compound	space group	case	method	result	measured
MnFe5Ni6	Cmmm	-	MEAM (force field)	arithmetic mean of the Voigt and Reuss shear moduli 69.82 GPa; Hill-averaged Young's modulus 184.9 GPa; Poisson's ratio from the Hill-averaged bulk and shear moduli 0.324; polycrystalline longitudinal sound velocity 5.712 km/s; transverse sound velocity v_t of the polycrystalline aggregate 2.912 km/s; Debye temperature (elastic) 429.9 K	-
V3NiN	Pm-3m	-	MACE-MPA-0 (machine-learned potential)	arithmetic mean of the Voigt and Reuss shear moduli 92.38 GPa; Hill-averaged Young's modulus 244.6 GPa; single-crystal elastic constant C11 408.3 GPa; single-crystal elastic constant C12 142.9 GPa; single-crystal elastic constant C44 72.25 GPa; Poisson's ratio from the Hill-averaged bulk and shear moduli 0.324	-
In2Al4As5P	P3m1	on the lattice of Ga2Al4As5P	SevenNet-l3i5 (machine-learned potential)	arithmetic mean of the Voigt and Reuss shear moduli 24.31 GPa; Hill-averaged Young's modulus 66.35 GPa; single-crystal elastic constant C11 117.9 GPa; single-crystal elastic constant C12 68.04 GPa; single-crystal elastic constant C13 56.93 GPa; single-crystal elastic constant C33 136.8 GPa	-
Cr2TiZr2N5	R3m	-	MACE-MPA-0 (machine-learned potential)	arithmetic mean of the Voigt and Reuss shear moduli 109.8 GPa; Hill-averaged Young's modulus 284.2 GPa; single-crystal elastic constant C11 371.2 GPa; single-crystal elastic constant C12 155.8 GPa; single-crystal elastic constant C13 166.0 GPa; single-crystal elastic constant C33 360.2 GPa	-
Na2AgP	Cmcm	-	PET-OMAD-S (machine-learned potential)	arithmetic mean of the Voigt and Reuss shear moduli 17.04 GPa; Hill-averaged Young's modulus 43.45 GPa; Poisson's ratio from the Hill-averaged bulk and shear moduli 0.275; polycrystalline longitudinal sound velocity 3.896 km/s; transverse sound velocity v_t of the polycrystalline aggregate 2.170 km/s; Debye temperature (elastic) 259.9 K	-
Zr3TaAu8	Immm	-	SevenNet-0 (machine-learned potential)	arithmetic mean of the Voigt and Reuss shear moduli 22.77 GPa; Hill-averaged Young's modulus 65.23 GPa; Poisson's ratio from the Hill-averaged bulk and shear moduli 0.432; polycrystalline longitudinal sound velocity 3.573 km/s; transverse sound velocity v_t of the polycrystalline aggregate 1.235 km/s; Debye temperature (elastic) 157.2 K	-
InGa5B2P8	R3m	-	PET-OMat-S (machine-learned potential)	arithmetic mean of the Voigt and Reuss shear moduli 49.10 GPa; Hill-averaged Young's modulus 122.8 GPa; single-crystal elastic constant C11 142.3 GPa; single-crystal elastic constant C12 47.33 GPa; single-crystal elastic constant C13 43.01 GPa; single-crystal elastic constant C33 194.5 GPa	-
Al4B3P7	Imm2	with the lattice vectors of Al4B3As7	PET-OMat-S (machine-learned potential)	arithmetic mean of the Voigt and Reuss shear moduli 57.90 GPa; Hill-averaged Young's modulus 128.4 GPa; Poisson's ratio from the Hill-averaged bulk and shear moduli 0.109; polycrystalline longitudinal sound velocity 7.718 km/s; transverse sound velocity v_t of the polycrystalline aggregate 5.113 km/s; Debye temperature (elastic) 622.7 K	-
Li3Zn	Fm-3m	-	PET-OMat-S (machine-learned potential)	arithmetic mean of the Voigt and Reuss shear moduli 7.75 GPa; Hill-averaged Young's modulus 20.84 GPa; single-crystal elastic constant C11 25.13 GPa; single-crystal elastic constant C12 21.02 GPa; single-crystal elastic constant C44 17.20 GPa; Poisson's ratio from the Hill-averaged bulk and shear moduli 0.345	-
SnGe3C	Imm2	-	MACE-MPA-0 (machine-learned potential)	arithmetic mean of the Voigt and Reuss shear moduli 26.57 GPa; Hill-averaged Young's modulus 70.44 GPa; Poisson's ratio from the Hill-averaged bulk and shear moduli 0.326; polycrystalline longitudinal sound velocity 4.125 km/s; transverse sound velocity v_t of the polycrystalline aggregate 2.098 km/s; Debye temperature (elastic) 261.5 K	-
V2TaMn3	P4/mmm	-	MACE-MPA-0 (machine-learned potential)	arithmetic mean of the Voigt and Reuss shear moduli 85.48 GPa; Hill-averaged Young's modulus 230.0 GPa; single-crystal elastic constant C11 430.1 GPa; single-crystal elastic constant C12 132.0 GPa; single-crystal elastic constant C13 177.1 GPa; single-crystal elastic constant C33 396.2 GPa	-
TaMoCo5Pt	C2	-	PET-OMat-S (machine-learned potential)	arithmetic mean of the Voigt and Reuss shear moduli 119.9 GPa; Hill-averaged Young's modulus 307.1 GPa; max. Γ phonon freq. (computed cell) 279.9 cm⁻¹; energy relative to the ordered Amm2 structure -0.133 meV atom⁻¹; Poisson's ratio from the Hill-averaged bulk and shear moduli 0.281; polycrystalline longitudinal sound velocity 5.550 km/s	-
YGaO3	R3c	-	MACE-MPA-0 (machine-learned potential)	arithmetic mean of the Voigt and Reuss shear moduli 61.40 GPa; Hill-averaged Young's modulus 157.7 GPa; single-crystal elastic constant C11 278.5 GPa; single-crystal elastic constant C12 140.1 GPa; single-crystal elastic constant C13 67.87 GPa; single-crystal elastic constant C33 121.3 GPa	-
cristobalite-like GeSe2	I-42d	-	PET-MAD-S 1.6 (machine-learned potential)	arithmetic mean of the Voigt and Reuss shear moduli 14.30 GPa; Hill-averaged Young's modulus 35.05 GPa; single-crystal elastic constant C11 37.60 GPa; single-crystal elastic constant C12 2.66 GPa; single-crystal elastic constant C13 20.58 GPa; single-crystal elastic constant C33 38.90 GPa	GeSe2 (amorphous): shear modulus 11 GPa, Young's modulus 27.5 GPa
Ni2CuSn	Pmmn	-	PET-OMat-S (machine-learned potential)	arithmetic mean of the Voigt and Reuss shear moduli 46.34 GPa; Hill-averaged Young's modulus 126.0 GPa; Poisson's ratio from the Hill-averaged bulk and shear moduli 0.360; polycrystalline longitudinal sound velocity 4.755 km/s; transverse sound velocity v_t of the polycrystalline aggregate 2.224 km/s; Debye temperature (elastic) 314.8 K	-
LaSc2O4	Cmcm	-	SevenNet-0 (machine-learned potential)	arithmetic mean of the Voigt and Reuss shear moduli 54.29 GPa; Hill-averaged Young's modulus 144.3 GPa; Poisson's ratio from the Hill-averaged bulk and shear moduli 0.329; polycrystalline longitudinal sound velocity 6.298 km/s; transverse sound velocity v_t of the polycrystalline aggregate 3.177 km/s; Debye temperature (elastic) 452.0 K	-
VFe5Al4	P4/mmm	-	SevenNet-l3i5 (machine-learned potential)	arithmetic mean of the Voigt and Reuss shear moduli 89.12 GPa; Hill-averaged Young's modulus 231.8 GPa; single-crystal elastic constant C11 268.7 GPa; single-crystal elastic constant C12 154.4 GPa; single-crystal elastic constant C13 153.3 GPa; single-crystal elastic constant C33 284.4 GPa	-
AlSCl	R3m	-	PET-MAD-S 1.6+D3(BJ) (machine-learned potential)	arithmetic mean of the Voigt and Reuss shear moduli 15.89 GPa; Hill-averaged Young's modulus 40.23 GPa; single-crystal elastic constant C11 93.03 GPa; single-crystal elastic constant C12 27.18 GPa; single-crystal elastic constant C13 6.75 GPa; single-crystal elastic constant C33 32.41 GPa	-
CaGaF5	C2/m	-	SevenNet-0 (machine-learned potential)	arithmetic mean of the Voigt and Reuss shear moduli 32.87 GPa; Hill-averaged Young's modulus 86.04 GPa; max. Γ phonon freq. (computed cell) 590.0 cm⁻¹; Poisson's ratio from the Hill-averaged bulk and shear moduli 0.309; polycrystalline longitudinal sound velocity 6.035 km/s; transverse sound velocity v_t of the polycrystalline aggregate 3.174 km/s	-
Ti2FeCo9	P4/mmm	-	PET-OMat-S (machine-learned potential)	arithmetic mean of the Voigt and Reuss shear moduli 77.62 GPa; Hill-averaged Young's modulus 199.4 GPa; single-crystal elastic constant C11 212.1 GPa; single-crystal elastic constant C12 130.1 GPa; single-crystal elastic constant C13 126.2 GPa; single-crystal elastic constant C33 199.9 GPa	-
ZrNbAl6	Amm2	-	PET-MAD-S 1.6 (machine-learned potential)	arithmetic mean of the Voigt and Reuss shear moduli 54.66 GPa; Hill-averaged Young's modulus 139.7 GPa; Poisson's ratio from the Hill-averaged bulk and shear moduli 0.278; polycrystalline longitudinal sound velocity 6.368 km/s; transverse sound velocity v_t of the polycrystalline aggregate 3.533 km/s; Debye temperature (elastic) 461.1 K	-
Ag2CuAl4	R3m	-	MACE-MPA-0 (machine-learned potential)	arithmetic mean of the Voigt and Reuss shear moduli 28.98 GPa; Hill-averaged Young's modulus 78.22 GPa; single-crystal elastic constant C11 113.5 GPa; single-crystal elastic constant C12 67.83 GPa; single-crystal elastic constant C13 64.26 GPa; single-crystal elastic constant C33 170.5 GPa	-
Cu2GeSeS2	Cc	-	DFT-PBEsol	arithmetic mean of the Voigt and Reuss shear moduli 33.03 GPa; Hill-averaged Young's modulus 87.01 GPa; Poisson's ratio from the Hill-averaged bulk and shear moduli 0.317; polycrystalline longitudinal sound velocity 4.961 km/s; transverse sound velocity v_t of the polycrystalline aggregate 2.567 km/s; Debye temperature (elastic) 321.0 K	-
Ge2C	C2221	-	GFN1-xTB (tight binding)	arithmetic mean of the Voigt and Reuss shear moduli 73.32 GPa; Hill-averaged Young's modulus 178.9 GPa; Poisson's ratio from the Hill-averaged bulk and shear moduli 0.220; polycrystalline longitudinal sound velocity 5.931 km/s; transverse sound velocity v_t of the polycrystalline aggregate 3.552 km/s; Debye temperature (elastic) 474.7 K	-
BaGaP2O8	C2/m	-	MACE-MPA-0 (machine-learned potential)	arithmetic mean of the Voigt and Reuss shear moduli 34.92 GPa; Hill-averaged Young's modulus 88.20 GPa; Poisson's ratio from the Hill-averaged bulk and shear moduli 0.263; polycrystalline longitudinal sound velocity 5.318 km/s; transverse sound velocity v_t of the polycrystalline aggregate 3.016 km/s; Debye temperature (elastic) 411.3 K	-
Mn5FeCo4	P4/mmm	-	MEAM (force field)	arithmetic mean of the Voigt and Reuss shear moduli 37.58 GPa; Hill-averaged Young's modulus 105.1 GPa; single-crystal elastic constant C11 180.6 GPa; single-crystal elastic constant C12 173.6 GPa; single-crystal elastic constant C13 160.1 GPa; single-crystal elastic constant C33 204.1 GPa	-
GdScCu4	P21/m	-	SevenNet-l3i5 (machine-learned potential)	arithmetic mean of the Voigt and Reuss shear moduli 16.82 GPa; Hill-averaged Young's modulus 47.47 GPa; max. Γ phonon freq. (computed cell) 221.7 cm⁻¹; energy relative to the ordered Pmna structure 0.874 meV atom⁻¹; Poisson's ratio from the Hill-averaged bulk and shear moduli 0.411; polycrystalline longitudinal sound velocity 3.870 km/s	-
TaV2Ni6Zn3	Cmmm	-	PET-OMat-S (machine-learned potential)	arithmetic mean of the Voigt and Reuss shear moduli 73.48 GPa; Hill-averaged Young's modulus 193.3 GPa; Poisson's ratio from the Hill-averaged bulk and shear moduli 0.316; polycrystalline longitudinal sound velocity 5.418 km/s; transverse sound velocity v_t of the polycrystalline aggregate 2.813 km/s; Debye temperature (elastic) 405.1 K	-
HgGa2SSe3	P1	-	PET-OMat-S+D3(BJ) (machine-learned potential)	arithmetic mean of the Voigt and Reuss shear moduli 20.87 GPa; Hill-averaged Young's modulus 53.02 GPa; Poisson's ratio from the Hill-averaged bulk and shear moduli 0.270; polycrystalline longitudinal sound velocity 3.375 km/s; transverse sound velocity v_t of the polycrystalline aggregate 1.894 km/s; Debye temperature (elastic) 215.1 K	-
Mg2Ga2Te2Se3	P-3m1	-	SevenNet-l3i5+D3(BJ) (machine-learned potential)	arithmetic mean of the Voigt and Reuss shear moduli 10.65 GPa; Hill-averaged Young's modulus 28.93 GPa; single-crystal elastic constant C11 55.29 GPa; single-crystal elastic constant C12 32.07 GPa; single-crystal elastic constant C13 18.26 GPa; single-crystal elastic constant C33 57.77 GPa	-
CaSnS2	P4/mmm	-	vdW-DF-cx	arithmetic mean of the Voigt and Reuss shear moduli 33.35 GPa; Hill-averaged Young's modulus 84.09 GPa; E − E(P21/m) -17.72 meV atom⁻¹; Poisson's ratio from the Hill-averaged bulk and shear moduli 0.261; polycrystalline longitudinal sound velocity 5.147 km/s; transverse sound velocity v_t of the polycrystalline aggregate 2.929 km/s	-
WZn12	Im-3	-	PET-OMat-S (machine-learned potential)	arithmetic mean of the Voigt and Reuss shear moduli 11.76 GPa; Hill-averaged Young's modulus 33.64 GPa; single-crystal elastic constant C11 102.8 GPa; single-crystal elastic constant C12 69.49 GPa; single-crystal elastic constant C44 9.29 GPa; Poisson's ratio from the Hill-averaged bulk and shear moduli 0.430	-